Calculated properties

According to rev-vdW-DF2, Ta in place of one W atom 2.2 Å below the W(110) surface has a height h of Ta above the top atoms of the bare surface of -2.17 Å, a shift of Ta from its lattice site of 0.00 Å, a nearest-neighbor Ta–W distance of 2.72 Å, a Bader net atomic charge Q(Ta) of 0.70 e and a maximum host-atom displacement of 0.04 Å.
At the rev-vdW-DF2 level, Ta in place of one Si atom 1.5 Å below the Si-terminated CoSi2(111) surface shows a height h of Ta above the top atoms of the bare surface of -1.28 Å, a shift of Ta from its lattice site of 0.18 Å, a nearest-neighbor Ta–Co distance of 2.35 Å, a nearest-neighbor Ta–Si distance of 2.64 Å, a Bader net atomic charge Q(Ta) of 1.15 e and a maximum host-atom displacement of 0.18 Å.
According to rev-vdW-DF2, the Ta_Ir defect 4.4 Å below the Ir(111) surface has a height h of Ta above the top atoms of the bare surface of -4.38 Å, a shift of Ta from its lattice site of 0.02 Å, a nearest-neighbor Ta–Ir distance of 2.71 Å, a Bader net atomic charge Q(Ta) of 1.57 e and a maximum host-atom displacement of 0.06 Å.
According to rev-vdW-DF2, the IrSi(011) slab with one Ta atom substituted at the Ir site 0.8 Å below its Si-terminated surface (b < a < c setting) has a height h of Ta above the top atoms of the bare surface of -0.77 Å, a shift of Ta from its lattice site of 0.28 Å, a nearest-neighbor Ta–Si distance of 2.56 Å, a nearest-neighbor Ta–Ir distance of 2.66 Å, a Bader net atomic charge Q(Ta) of 1.24 e and a maximum host-atom displacement of 0.42 Å.
At the rev-vdW-DF2 level, the Ta_Cu defect 1.2 Å below the Cu(110) surface shows a height h of Ta above the top atoms of the bare surface of -1.04 Å, a shift of Ta from its lattice site of 0.12 Å, a nearest-neighbor Ta–Cu distance of 2.57 Å, a Bader net atomic charge Q(Ta) of 1.01 e and a maximum host-atom displacement of 0.16 Å.
According to rev-vdW-DF2, Ta_Al in Al3Sc(111) (top surface layer, Al/Sc-terminated) has a height h of Ta above the top atoms of the bare surface of -0.16 Å, a shift of Ta from its lattice site of 0.18 Å, a nearest-neighbor Ta–Al distance of 2.85 Å, a nearest-neighbor Ta–Sc distance of 2.89 Å, a Bader net atomic charge Q(Ta) of -0.58 e and a maximum host-atom displacement of 0.07 Å.
According to rev-vdW-DF2, the Ta_Nb defect 2.2 Å below the Nb(110) surface has a height h of Ta above the top atoms of the bare surface of -2.24 Å, a shift of Ta from its lattice site of 0.01 Å, a nearest-neighbor Ta–Nb distance of 2.80 Å, a Bader net atomic charge Q(Ta) of 0.01 e and a maximum host-atom displacement of 0.04 Å.
According to rev-vdW-DF2, Ta-substituted NiSi2(111) (Si-terminated, one Si → Ta, site depth 3.0 Å) has a height h of Ta above the top atoms of the bare surface of -2.91 Å, a shift of Ta from its lattice site of 0.13 Å, a nearest-neighbor Ta–Ni distance of 2.40 Å, a nearest-neighbor Ta–Si distance of 2.70 Å, a Bader net atomic charge Q(Ta) of 1.16 e and a maximum host-atom displacement of 0.21 Å.